DFT results

We ran DFT-PBEsol on PdZnPb8 [C222] (+2.4% biaxial strain in the (010) plane, other dimensions held) (remark: doubtful: the k-mesh, or the interpolation on it, may be too coarse) and found that its density of states within about 0.2 eV of the Fermi level is 0.530 states/eV per atom. We ran DFT-PBEsol on AsGa5P4 [I-4] and found that its formation energy is -0.39 eV/atom. We ran DFT-PBE on tetragonal OSZr (+1.5% biaxial strain in the (001) plane, other dimensions held) (remark: doubtful) and found that its mean electronic relative permittivity is 10.31 and its long-wavelength refractive index (mean over directions) is 3.210. We ran DFT-PBEsol on C2TaZr [R-3m] and found that its density is 10.46 g/cm³, its mean distance to the nearest neighbour is 2.257 Å, its lattice constant a is 3.213 Å, its lattice constant c is 31.57 Å and its mean distance from the Ta site to its 6 nearest neighbours is 2.237 Å. We ran DFT-PBEsol on AuInTe2 [P3m1] and found that its volume is 32.8 Å³/atom. We ran MACE-MPA-0 (machine-learned potential) on HfO6Pb2Ti [P4/mmm] (remark: without LO-TO splitting) and found that its highest zone-center phonon is 718 cm-1. When AsGa3P2 [P-4m2] (+2.25% uniaxial strain along [100]) is calculated with DFT-PBE, the calculated smallest direct gap is 1.179 eV. We ran DFT-PBE on C6Nb3Ni20 [Fm-3m] and found that its formation energy is 0.04 eV/atom.